Computed values

TASK run on C interstitial defect in the vicinity of the nitrided SiO2/4H-SiC{0001} polar-face interface, 2.2 Å into the amorphous SiO2 from interface 2, the C face, (000-1), of 4H-SiC against nitrided SiO2, bonded to 1 O + 1 Si at charge +2, bonded to 1 O + 2 Si at charge -2 (remark: one site in one model; includes a wider rearrangement of the stack; not converged with the cell's size; the same calculation in HSE06 missed its lab check) finished: E_t − E_v (+2/0), 4H-SiC = 0.76 eV